| compound | symmetry | system | functional | remark | surface energy γ [J/m2] |
|---|---|---|---|---|---|
| MnP-type WP | Pnma, No. 62 | (100) surface, 5.7-Å-thick slab | LDA | - | 2.62 |
| ordered Zr₀.₂₅Ti₀.₇₅N | C2/m, No. 12 | (010) surface, 6.1-Å-thick slab | PET-OMat-S (machine-learned potential) | - | 2.53 |
| Cu₃Al | P2₁/m, No. 11 | (010) surface, 8.1-Å-thick slab | r²SCAN | doubtful: it includes the strain energy of another functional's geometry | 1.68 |
| ordered Cd₀.₅Mg₀.₅Te | P3m1, No. 156 | (112̄0) surface, 9.1-Å-thick slab | LDA | - | 0.37 |
| Cu₂GaBS₄ | I4̄, No. 82 | (100) surface, 12.7-Å-thick slab | PET-MAD-S 1.6 (machine-learned potential) | - | 1.08 |
| Bi₂O₃ | P4̄2₁c, No. 114 | (001) surface, 11.1-Å-thick slab | r²SCAN+rVV10 | doubtful: it includes the strain energy of another functional's geometry | 0.77 |
| LaNi₂Ge₂ | I4/mmm, No. 139 | (100) surface, 8.3-Å-thick slab | LDA | doubtful: it includes the strain energy of another functional's geometry | 1.49 |
| TiPtSi₂ | Pmn2₁, No. 31 | (010) surface, 5.5-Å-thick slab | r²SCAN | doubtful: it includes the strain energy of another functional's geometry | 1.72 |
| L21 NbRu₂Al | - | (110) surface, 4.4-Å-thick slab | PW91 | doubtful: it includes the strain energy of another functional's geometry | 2.34 |
| SnSi2C3 | Imm2 | (100) surface, 6.5 Å film | PBE | - | 2.26 |
| Hf₂Pd | I4/mmm, No. 139 | (110) surface, 4.6-Å-thick slab | MACE-MPA-0 (machine-learned potential) | - | 1.65 |
| B₂NP | R3m, No. 160 | (112̄0) surface, 7.2-Å-thick slab | PET-OMAD-S (machine-learned potential) | - | 0.81 |